## La3Tb2Mg3 in Pn-3m
PBE results
formation energy: 0.00 eV/atom

## CsCaLuF6 in F-43m, no. 216
r2SCAN results
formation energy: -3.99 eV/atom

## Cs2CaMgF6 in Fm-3m
PBE results
formation energy: -3.32 eV/atom

## Ag3Ta5S12 in Cm, no. 8
r2SCAN results
formation energy: -0.90 eV/atom

## CsAg2F6 in Aea2, no. 41
r2SCAN results
formation energy: -1.65 eV/atom

## KCuO2 in Cmcm, no. 63
r2SCAN results
formation energy: -1.16 eV/atom

## MnO in Cmcm
r2SCAN+U results
formation energy: -1.95 eV/atom
observed: MnO (Fm-3m): formation enthalpy -384.9 kJ/mol (298 K, nonstoichiometric compound)

## RbFeCl3 in C2/c, no. 15
r2SCAN+U results
formation energy: -1.67 eV/atom

## Cr(SeO4)F in P4/n, no. 85
r2SCAN+U results
formation energy: -1.56 eV/atom

## BiMgO2Cl in P4mm
r2SCAN+rVV10 results
formation energy: -2.06 eV/atom

## Sr2CrO4Cl in Pbcm, no. 57
r2SCAN+U results
formation energy: -2.75 eV/atom

## NiC2N2H8(C2O4) in C2/m, no. 12
r2SCAN+rVV10 results
formation energy: -0.63 eV/atom

## Fe3Cl7 in P1, no. 1
r2SCAN+U+rVV10 results
formation energy: -1.13 eV/atom

## Cs2Sn5Xe3S10 in P-1, no. 2
r2SCAN results
formation energy: -0.58 eV/atom

## HgTa2O6 in P-31m, no. 162
HSE06 results
formation energy: -2.32 eV/atom

## CaCoNi3B in P6/mmm, no. 191
r2SCAN results
formation energy: -0.22 eV/atom